Simulation summary

| formula | symmetry | case | experiment | method | remark | result |
|---|---|---|---|---|---|---|
| Sn3S2Se4 | R3, no. 146 | at 1 GPa | - | GW (G0W0 from PBE) | - | calculated band gap 0.90 eV |
| W2Mo2Se3STe4 | - | two-dimensional (2D) nanosheet, +0.5% biaxial strain in its plane | - | PBE | - | mean electron effective mass 0.53 electron masses |
| TbIn2Ga | Fm-3m, no. 225 | on the lattice of TbAg2Ga | - | PBE | - | net magnetic moment 2.08 μB per atom |
| In2BAlN4 | I-4, no. 82 | - | - | PBEsol | - | volume 11.1 Å³ per atom |
| ferrous sulfide | - | two-dimensional (2D) nanosheet, -0.75% uniaxial strain in its plane, at right angles to a shortest lattice vector | - | PBEsol | - | mean distance to the nearest neighbour 2.153 Å; height between the outermost atoms 2.446 Å; shortest distance from S to its first shell of neighbours 2.153 Å; longest distance from S to its first shell of neighbours 2.159 Å; transverse strain in the plane 0.509 % |
| Al5P3As2 | R3m | - | - | r2SCAN | - | mean electron effective mass 0.33 electron masses |
| Ga2PSb | R3m, no. 160 | - | - | PBEsol | doubtful | density of states within about 0.2 eV of the Fermi level 0.034 states/eV per atom |
| NaZn2 | P6/mmm, no. 191 | at 8 GPa | - | PBEsol | - | lattice constant a 4.467 Å; lattice constant c 2.681 Å; density 5.511 g/cm³; mean distance to the nearest neighbour 2.613 Å; shortest distance from Na to its first shell of neighbours 2.681 Å; longest distance from Na to its first shell of neighbours 2.906 Å |
| InVN2Cl2 | Cm, no. 8 | - | - | HSE06 | - | calculated smallest direct gap 2.830 eV |
| SrHfCu10 | P6/mmm, no. 191 | -1.5% biaxial strain in the (10-10) plane | - | PBEsol | doubtful | strain normal to the (10-10) plane 1.452 % |
| Na2TaNbO6 | Pmm2, no. 25 | at 12 GPa | - | HSE06@PBE | - | calculated band gap 3.97 eV |
| Mo3Fe3AlGe | Pm, no. 6 | - | - | PBEsol | - | net magnetic moment 0.75 μB per atom |
| PdAuSn8 | C222, no. 21 | - | - | r2SCAN | - | formation energy -0.06 eV per atom |
| V2MoReSeS7 | - | two-dimensional (2D) nanosheet, on the lattice of W2MoReSeS7 | - | HSEsol | - | net magnetic moment 0.08 μB per atom |
| titanium orthosilicate | F-43m, no. 216 | - | - | SevenNet-0+D3(BJ) (machine-learned potential) | - | volume 20.7 Å³ per atom |
| Ta2NbPO10 | Pmm2 | - | - | PET-OMat-S+D3(BJ) (machine-learned potential) | - | volume 11.7 Å³ per atom |
| LiSrGaP2 | I-4m2, no. 119 | -2% uniaxial strain along [110] | - | PBEsol | - | lattice constant a 3.868 Å; lattice constant c 12.75 Å; density 3.939 g/cm³; mean distance to the nearest neighbour 2.588 Å; shortest distance from Sr to its first shell of neighbours 3.189 Å; longest distance from Sr to its first shell of neighbours 3.255 Å |
| TiRuO3 | R3c, no. 161 | - | - | LDA | - | calculated band gap 0.25 eV |
| silicon dioxide | C2, no. 5 | - | SiO2 (α quartz, P3121): formation enthalpy -911 kJ/mol (298.15 K) | PBEsol | - | formation energy -2.83 eV per atom |
| LuAl3C3 | P6_3/mmc, no. 194 | - | - | PET-OMAD-S (machine-learned potential) | - | formation energy -0.30 eV per atom |
| TiTa | P4/mmm, no. 123 | - | - | PBE | - | density of states within about 0.2 eV of the Fermi level 1.594 states/eV per atom; mean Fermi velocity 3.412 10⁵ m/s |
| PtCo | C2/m, no. 12 | - | - | MACE-MPA-0 (machine-learned potential) | - | lowest optical phonon at the zone centre (negative if imaginary) 77.02 cm⁻¹ |
| CrNbN2 | R-3m, no. 166 | at 5 GPa | - | r2SCAN | doubtful: it relaxed to a cell whose proportions differ from the given one's by over 8% | density of states within about 0.2 eV of the Fermi level 0.491 states/eV per atom; mean Fermi velocity 4.321 10⁵ m/s; spin polarisation near the Fermi level 36.88 %; largest spin moment on one atom 2.688 μB |
| zirconium(IV) chloride | P2/c, no. 13 | -2.4% biaxial strain in the (001) plane | - | LDA | - | calculated band gap 3.32 eV |